Calculated properties

According to r²SCAN+DMFT at 600 K, paramagnetic, with an assumed rate for phonons, LiNi₉O₁₀ (space group P1̄, no. 2) has a DMFT resistivity at 600 K of 467 μΩ-cm and a thermoelectric power calculated within DMFT at 600 K of 78.4 uV/K. According to PBEsol, with the gap widened to HSE06's, Rb₃Au₃P₂ (space group R3̄m, no. 166) has a high-frequency dielectric constant with the band gap corrected to the HSE06 value of 6.8 and a total (electronic + ionic) dielectric constant with the gap shifted to that of HSE06 of 12.9. At the r2SCAN level, BaLa₂ZnO₅ (space group I4/mcm, no. 140) shows a ΔE_f of -3.07 eV per atom. According to r2SCAN, ZrSnO₄ (space group Cmmm, no. 65) has an a-axis lattice thermal conductivity at 300 K (r2SCAN, phonon BTE) of 24.24 W/mK, a b-axis lattice thermal conductivity at 300 K from the Boltzmann transport equation with r2SCAN of 25.84 W/mK, a lattice thermal conductivity along the c axis at 300 K (BTE, r2SCAN) of 39.20 W/mK, a cutoff MFP giving half of the total lattice thermal conductivity at 300 K by the BTE with the r2SCAN meta-GGA of 63.2 nm, a lattice contribution to the thermal conductivity at 300 K (directional average, single isotope per element, r2SCAN + BTE) of 30.61 W/mK and a 4-phonon to total scattering rate ratio for heat-carrying modes (phonon BTE, r2SCAN, 300 K) of 3.7 %. According to HSE06, HgZn₂S₃ (space group Cmc2₁, no. 36) has a theoretical E_g of 2.24 eV. According to r2SCAN, MgTe₃O₈ (space group P4₂/m, no. 84) has a r2SCAN high-frequency relative permittivity of 4.82. At the r2SCAN level, SrRu4Sb12 (space group Im-3) shows a √⟨v_F²⟩ of 2.55 10⁵ m/s, an ω_p,a of 1.59 eV, a plasma frequency ω_p along b of 1.59 eV and an ω_p (E ∥ c) of 1.59 eV. At the BSE on r²SCAN level, Cs2AgSbCl6 double perovskite (space group Fm-3m) shows a chlorine K-edge XANES linear dichroic signal of 0.00 Mb and a redshift of the first chlorine K-edge peak from the conduction band onset by the Bethe-Salpeter equation of 0.8 eV.